According to PBE+D3, a two-dimensional structure of tetragonal bismuth oxyiodide (1 layer) has an ionization energy of 6.25 eV.
At the PW91 level, the (11-20) BeO₂Zn surface [P3m1] (7.4 Å film) shows an ionization energy of 5.96 eV.
According to PBE, the (110) surface of K3GaP2 [C2/c] (14.6 Å film) has an ionization energy of 3.45 eV.
At the optB86b-vdW level, the (11-20) Cd₂MgS₃ surface [P3m1] (8.2 Å film) shows an ionization energy of 6.29 eV.
At the PBE level, the (11-20) surface of InAlPSb [R3m] (8.5 Å film) shows an ionization energy of 5.08 eV.
At the LDA level, a two-dimensional structure of ordered SnS₀.₅Se₁.₅ [Cm] (3 layers) (remark: doubtful) shows an ionization energy of 6.11 eV.
At the rev-vdW-DF2 level, a two-dimensional structure of ordered MoS₁.₅Se₀.₅ [C2/m] (2 layers) shows an ionization energy of 5.91 eV.
At the LDA level, the (100) tetragonal zirconia surface (3.6 Å film) shows an ionization energy of 6.46 eV.